First-principles data

| formula | space group | theory | remark | formation energy [eV atom⁻¹] |
|---|---|---|---|---|
| Lu3ZrO | Pm-3m | PBEsol | - | -1.12 |
| sodium tin bromide (Na$_2$SnBr$_4$) | Cmmm, #65 | r2SCAN | - | -1.48 |
| Zr2TiC3 | Immm | LDA | doubtful: it includes the strain energy of another functional's geometry | -0.86 |
| ordered SnS$_{0.5}$Se$_{0.5}$ | I4$_1$/amd, #141 | PET-MAD-S 1.6 (machine-learned potential) | - | -0.41 |
| ordered Si$_{0.375}$Ge$_{0.625}$ | Amm2, #38 | PET-OMat-S (machine-learned potential) | - | 0.02 |
| SnInAgTe$_2$Se$_2$ | P1, #1 | PBEsol | - | -0.26 |
| intermetallic Ni$_3$PtAl$_4$ | Pmmm, #47 | HSE06 | - | -0.81 |
| ruthenium copper silicide (Ru$_3$CuSi$_2$) | P4/mmm, #123 | optB88-vdW | doubtful: it includes the strain energy of another functional's geometry | -0.22 |
| ordered Ba$_{0.75}$Sr$_{0.25}$ZnIn | Pm, #6 | PBEsol | - | -0.35 |
| lead mercury tin sulfide (Pb$_2$HgSn$_2$S$_5$) | R-3m, #166 | vdW-DF3-opt1 | doubtful: it includes the strain energy of another functional's geometry | -0.52 |
| SrPdAg4 | P-6m2 | vdW-DF-cx | - | -0.27 |
| PbNbO3 | Pm-3m | LDA | - | -2.43 |
| Pd3FeCu2 | P4/mmm | LDA | - | -0.06 |
| intermetallic NiIr$_2$ | P-3m1, #164 | HSE06 | - | -0.07 |
| intermetallic Mo$_5$Nb$_3$ | P4/mmm, #123 | MS-PBEl | doubtful: it includes the strain energy of another functional's geometry | -0.12 |
| strontium gallium scandium sulfide (SrGaScS$_4$) | P4/nbm, #125 | r2SCAN | - | -1.68 |
| ordered Mg$_{0.5}$Cd$_{0.25}$Zn$_{0.25}$Se | Cm, #8 | SevenNet-0 (machine-learned potential) | - | -0.95 |
| SrB$_2$C$_2$ | P4/mbm, #127 | SCAN | - | -0.41 |
| ordered Ga$_{0.25}$Al$_{0.75}$P$_{0.75}$Sb$_{0.25}$ | P3m1, #156 | HSE06 | - | -0.50 |
| TaV2N3 | R32 | r2SCAN+SOC | - | -1.33 |
| AgRhCu3 | P2/m | r2SCAN | - | 0.17 |
| silver zinc hafnium telluride (Ag$_2$ZnHfTe$_4$) | I-42m, #121 | HSE06 | - | -0.48 |
| Sr4SeSBr4 | C2/m | r2SCAN+D3(BJ) | - | -2.53 |
| Hg$_3$S$_2$Te | P3m1, #156 | PET-OMat-S+D3(BJ) (machine-learned potential) | - | -0.13 |
| LiInP | P-3m1 | HSE06 | - | -0.51 |
| intermetallic CaAl$_2$Bi$_2$ | R-3m, #166 | vdW-DF3-opt2 | doubtful: it includes the strain energy of another functional's geometry | -0.28 |
| Ti2TaPb | P4/mmm | r2SCAN | - | -0.11 |
| cesium zinc phosphide (Cs$_4$ZnP$_2$) | R-3m, #166 | MACE-MPA-0+D3(BJ) (machine-learned potential) | - | -0.36 |
| GaAg$_2$BSeS$_3$ | P1, #1 | r2SCAN+D3(BJ) | - | -0.49 |
| Cd2HgZnTe4 | P-4m2 | PBEsol | - | -0.31 |
| LiC2S2 | C2/m | PET-MAD-S 1.6 (machine-learned potential) | - | -0.17 |
| AlSbSiS | P3m1 | RPA@r2SCAN | - | -0.49 |